Computed values

compound; space group; case; functional; remark; magnetic moment [μ_B/atom]
Heusler Ni2MnGe; Fm-3m, no. 225; -; DFT (PBE); -; 1.0
GeCr2SiTe6; R3; -; DFT-LDA; -; 0.6
orthorhombic NiSrO2; Cmcm, no. 63; -; DFT-LDA; -; 0.1
bcc Fe; -; (001) slab, film thickness 5.6 Å; WC; -; 2.6
hcp Co; P63/mmc; (0001) surface, 13.9 Å film; DFT (PBEsol); -; 1.6
orthorhombic NiPdFeMn; Pmm2, no. 25; (110) slab, film thickness 4.3 Å; DFT-LDA; -; 2.0
rhombohedral CoRh; R-3m, no. 166; (11-20) slab, film thickness 6.5 Å; DFT (PBE); -; 1.2
orthorhombic Fe2MoB4; Immm, no. 71; -; DFT (PBEsol); -; 0.2
monoclinic CuCo; C2/m, no. 12; -; DFT (PBE); -; 0.8
hexagonal FeNi; P-6m2, no. 187; (11-20) slab, film thickness 7.4 Å; r2SCAN+rVV10; -; 1.8
rhombohedral ZnMnTe2; R3m, no. 160; (11-20) slab, film thickness 4.3 Å; DFT (PBEsol); not the ground state; 1.2
CdCl2-type NiI2; -; -; DFT-LDA; not the ground state; 0.7